Calculated properties

- amorphous In-Ga oxide (In:Ga = 2:1), O atom (bonded to 2 In and 1 Ga; 2.80 Å from the defect) at an O vacancy holding two H (charge 0; as two H on metals; the missing O was bonded to 2 In and 1 Ga; nearest metals Ga at 1.9 Å, In at 2.0 Å, In at 2.1 Å, In at 3.4 Å and In at 3.8 Å): r2SCAN meta-GGA (remark: not checked against measurements; a learned potential made the glass; the structure isn't a minimum in HSE06; includes a lasting rearrangement of the glass; with the core hole its sign may differ) initial-state ΔBE(O 1s) vs. the O mean in the defect-free film -0.36 eV, change in the atom's initial-state O 1s binding energy on introducing the defect -0.10 eV
- ZnInGaO4 [No. 160], Si_Ga defect, ordered model, charge +1, no free-carrier scattering, 1e20 defects/cm³: r2SCAN + T-matrix and Boltzmann transport (remark: this method missed its lab check on dopants that give free carriers; the defect's scattering is probably a little low; the real, disordered material conducts heat much less well) κph(300 K) along c 16.6 W m⁻¹ K⁻¹